Simulation summary

[r2SCAN meta-GGA] Li6AuCd5 (Immm): colour CIELAB (L*) = 92, colour CIELAB (a*) = 1, colour CIELAB (b*) = -1, colour CIELAB (C*) = 2
[r2SCAN meta-GGA] Rh5SrSb3 (Cmcm): colour CIELAB (L*) = 78, colour CIELAB (a*) = 4, colour CIELAB (b*) = 2, colour CIELAB (C*) = 4
[r2SCAN meta-GGA] Ga5Pd3Y2 (Ibam): colour CIELAB (L*) = 75, colour CIELAB (a*) = 4, colour CIELAB (b*) = 6, colour CIELAB (C*) = 7
[r2SCAN meta-GGA] PdCu5Al6 (Cmmm): colour CIELAB (L*) = 86, colour CIELAB (a*) = 0.00, colour CIELAB (b*) = -1, colour CIELAB (C*) = 1
[r2SCAN meta-GGA] LaGa2Al4 (Cmmm): colour CIELAB (L*) = 88, colour CIELAB (a*) = -2, colour CIELAB (b*) = 3, colour CIELAB (C*) = 4
[r2SCAN meta-GGA] IrAg2O5 (C2/c): colour CIELAB (L*) = 78, colour CIELAB (a*) = 0.00, colour CIELAB (b*) = 15, colour CIELAB (C*) = 15
[r2SCAN meta-GGA] PdRhNiTi (Pmmm): colour CIELAB (L*) = 86, colour CIELAB (a*) = -1, colour CIELAB (b*) = 0.00, colour CIELAB (C*) = 1
[r2SCAN meta-GGA] Al3CoZr2 (P63/mmc): colour CIELAB (L*) = 78, colour CIELAB (a*) = -1, colour CIELAB (b*) = 3, colour CIELAB (C*) = 3
[r2SCAN meta-GGA] Ba2PtGaAl2 (P4mm): colour CIELAB (L*) = 80, colour CIELAB (a*) = 2, colour CIELAB (b*) = 4, colour CIELAB (C*) = 4
[r²SCAN+rVV10] Sb3As2 (R-3m): colour CIELAB (L*) = 97, colour CIELAB (a*) = 0.00, colour CIELAB (b*) = 0.00, colour CIELAB (C*) = 0.00
[r2SCAN meta-GGA] NbCuGe (I4/mmm): colour CIELAB (L*) = 76, colour CIELAB (a*) = 0.00, colour CIELAB (b*) = 4, colour CIELAB (C*) = 4
[r2SCAN meta-GGA] Cu15Si4-type Li15Ge4: colour CIELAB (L*) = 71, colour CIELAB (a*) = -6, colour CIELAB (b*) = 3, colour CIELAB (C*) = 7
[r2SCAN meta-GGA] AuRu5Sc6 (Immm): colour CIELAB (L*) = 73, colour CIELAB (a*) = 1, colour CIELAB (b*) = 8, colour CIELAB (C*) = 8
[r2SCAN meta-GGA] InNbFe2 (P4/mmm): colour CIELAB (L*) = 80, colour CIELAB (a*) = 1, colour CIELAB (b*) = 3, colour CIELAB (C*) = 3
[r2SCAN meta-GGA] CsCu4S3 (P4/mmm): colour CIELAB (L*) = 53, colour CIELAB (a*) = -6, colour CIELAB (b*) = 5, colour CIELAB (C*) = 8
[r2SCAN meta-GGA] BiZnIr (I4/mmm): colour CIELAB (L*) = 81, colour CIELAB (a*) = 2, colour CIELAB (b*) = 3, colour CIELAB (C*) = 4
[r2SCAN meta-GGA] Au3Cu2Pd4 (C2/m): colour CIELAB (L*) = 82, colour CIELAB (a*) = 1, colour CIELAB (b*) = 5, colour CIELAB (C*) = 5
[r2SCAN meta-GGA] CuCoTi2 (P4/mmm): colour CIELAB (L*) = 71, colour CIELAB (a*) = 2, colour CIELAB (b*) = -5, colour CIELAB (C*) = 6
[r2SCAN meta-GGA] GaTa2C (R3m): colour CIELAB (L*) = 74, colour CIELAB (a*) = 2, colour CIELAB (b*) = 2, colour CIELAB (C*) = 2
[r2SCAN meta-GGA] PdCaTe (P63/mmc): colour CIELAB (L*) = 73, colour CIELAB (a*) = -2, colour CIELAB (b*) = 3, colour CIELAB (C*) = 3
[r²SCAN+rVV10] Y4Te2SeS (P2/m): colour CIELAB (L*) = 70, colour CIELAB (a*) = 2, colour CIELAB (b*) = 21, colour CIELAB (C*) = 21
[r2SCAN meta-GGA] Al5Ir2Ca (Immm): colour CIELAB (L*) = 77, colour CIELAB (a*) = 4, colour CIELAB (b*) = 3, colour CIELAB (C*) = 5
[r2SCAN meta-GGA] Al3GaPd4Ca2 (P-4m2): colour CIELAB (L*) = 87, colour CIELAB (a*) = -2, colour CIELAB (b*) = 4, colour CIELAB (C*) = 4
[r2SCAN meta-GGA] Sn2Ni5La (Immm): colour CIELAB (L*) = 76, colour CIELAB (a*) = 4, colour CIELAB (b*) = 5, colour CIELAB (C*) = 6